First-principles data

According to r2SCAN meta-GGA, LiZnP [P63/mmc] has a magnetic moment of 0.00 μB/atom.
At the r²SCAN+rVV10 level, Mn5PtAs2 [I4/mmm] shows a magnetic moment of 0.44 μB/atom.
At the r²SCAN+U level, CrVO3 [P1] (remark: the magnetic order is undecided) shows a magnetic moment of 0.20 μB/atom.
According to r²SCAN+rVV10, MgRu2O6 [Pbcn] has a magnetic moment of 0.00 μB/atom.
According to r²SCAN+U, Cr3BO6 [Pnma] (remark: the magnetic order is undecided) has a magnetic moment of 0.00 μB/atom.
At the r²SCAN+rVV10 level, beta-KrF2 shows a magnetic moment of 0.00 μB/atom.
At the r2SCAN meta-GGA level, LaYGa2O6 [P4/mmm] shows a magnetic moment of 0.00 μB/atom.
At the r2SCAN meta-GGA level, Ag3AlGe2 [P3] shows a magnetic moment of 0.00 μB/atom.
At the r²SCAN+rVV10 level, Ba3Mn4Zn4As4Te5 [I-4m2] shows a magnetic moment of 0.00 μB/atom.
According to r2SCAN meta-GGA, Mo7Si3 [Fmmm] has a magnetic moment of 0.00 μB/atom.
According to r²SCAN+rVV10, RhAs4 [P1] has a magnetic moment of 0.00 μB/atom.
According to r2SCAN meta-GGA, Ba2RuO6 [P-1] (remark: the magnetic order is undecided) has a magnetic moment of 0.00 μB/atom.
According to r²SCAN+rVV10, RuSe2 [Pnnm] has a magnetic moment of 0.00 μB/atom.
At the r²SCAN+rVV10 level, CuSeS3 [C2] shows a magnetic moment of 0.00 μB/atom.
According to r²SCAN+U, Sr2LaCoO5 [Pna21] has a magnetic moment of 0.00 μB/atom.
According to r2SCAN meta-GGA, K2ReCl2F4 [R-3] (remark: the magnetic order is undecided) has a magnetic moment of 0.11 μB/atom.
At the r²SCAN+U level, ScTi3O6 [P-62m] shows a magnetic moment of 0.00 μB/atom.
According to r2SCAN meta-GGA, TaAu2 [I4/mmm] has a magnetic moment of 0.00 μB/atom.
According to r²SCAN+rVV10, LiZnIn3Bi4 [P-42m] has a magnetic moment of 0.00 μB/atom.
At the r²SCAN+rVV10 level, Zn6Mn2As2Te5 [P42/nmc] shows a magnetic moment of 0.00 μB/atom.
According to r2SCAN meta-GGA, LaAs [Cmcm] has a magnetic moment of 0.00 μB/atom.
At the r2SCAN meta-GGA level, ZnPd2SiO5 [I41/a] shows a magnetic moment of 0.00 μB/atom.
According to r²SCAN+rVV10, SnGeO [P63mc] has a magnetic moment of 0.00 μB/atom.
According to r2SCAN meta-GGA, PaOs3B [P63/mmc] has a magnetic moment of 0.00 μB/atom.